First-principles data

Ti2Ir9Zn in P4/mmm
functional: DFT (r2SCAN)
number of electrons in occupied 3d states per Ti atom: 2.8
band center ε_3d − E$_F$ of occupied Ti states: -2.65 eV
number of electrons in occupied 5d states per Ir atom: 7.9
band center ε_5d − E$_F$ of occupied Ir states: -3.27 eV
number of electrons in occupied 3d states per Zn atom: 10
band center ε_3d − E$_F$ of occupied Zn states: -7.20 eV

NaYW$_2$O$_8$ in I$\bar{4}$, tetragonal
functional: DFT (r2SCAN)
number of electrons in occupied 4d states per Y atom: 1.1
Y 4d-band center vs. VBM (occupied states): -3.08 eV
number of electrons in occupied 5d states per W atom: 3.1
W 5d-band center vs. VBM (occupied states): -3.82 eV
number of electrons in occupied 2p states per O atom: 4.8
O 2p-band center vs. VBM (occupied states): -2.17 eV

Zr2GaN in P63/mmc
functional: DFT (r2SCAN)
number of electrons in occupied 4d states per Zr atom: 2.8
band center ε_4d − E$_F$ of occupied Zr states: -2.87 eV
number of electrons in occupied 4s states per Ga atom: 1.2
band center ε_4s − E$_F$ of occupied Ga states: -6.20 eV
number of electrons in occupied 4p states per Ga atom: 2.2
band center ε_4p − E$_F$ of occupied Ga states: -2.41 eV

YAlS$_3$ in Pnma, orthorhombic
functional: DFT (r2SCAN)
number of electrons in occupied 4d states per Y atom: 1.7
number of electrons in occupied 3p states per Al atom: 1.7
number of electrons in occupied 3p states per S atom: 4.8
S 3p-band center vs. VBM (occupied states): -2.35 eV

La$_6$ZnBi$_2$ in P$\bar{6}$2m, hexagonal
functional: r2SCAN+rVV10
number of electrons in occupied 6s states per Bi atom: 1.6
band center ε_6s − E$_F$ of occupied Bi states: -10.92 eV
number of electrons in occupied 6p states per Bi atom: 3.6
band center ε_6p − E$_F$ of occupied Bi states: -2.57 eV

Cu$_2$InAlSe$_2$S$_2$ in P1, triclinic
functional: DFT (r2SCAN)
number of electrons in occupied 4p states per Se atom: 4.7
Se 4p-band center vs. VBM (occupied states): -3.61 eV
number of electrons in occupied 3p states per S atom: 4.8
S 3p-band center vs. VBM (occupied states): -4.27 eV

Sc$_3$PdGa$_3$ in C2/m, monoclinic
functional: DFT (r2SCAN)
number of electrons in occupied 4p states per Ga atom: 2.6
band center ε_4p − E$_F$ of occupied Ga states: -2.29 eV

Fe$_7$(P$_6$TeO$_{24}$)(PO$_4$)$_6$ in P1, triclinic
functional: r2SCAN+U
number of electrons in occupied 3d states per Fe atom: 5.6
Fe 3d-band center vs. VBM (occupied states): -5.68 eV
number of electrons in occupied 3p states per P atom: 1.0
P 3p-band center vs. VBM (occupied states): -4.96 eV
number of electrons in occupied 5s states per Te atom: 0.7
Te 5s-band center vs. VBM (occupied states): -12.07 eV